Computed values

With MACE-MPA-0 (machine-learned potential), we obtain for Sc2Al3InN6 (P1) a formation energy of -1.23 eV per atom.
With PW91, we obtain for orthorhombic titanium platinum silicide TiPtSi (Pnma, #62) (remark: doubtful: it includes the strain energy of another functional's geometry) a formation energy of -1.00 eV per atom.
Calculations on tetragonal Fe5Co4Ni intermetallic (P4/mmm, #123) with WC (remark: doubtful: it includes the strain energy of another functional's geometry) yield a formation energy of -0.03 eV per atom.
Calculations on trigonal C1 Hf1 N2 Ti2 (P3m1, #156) with SCAN yield a formation energy of -1.68 eV per atom.